Simulation summary

Calculations on orthorhombic Ti5Pd (space group Cmmm) with HISS yield a bulk modulus of 141 GPa.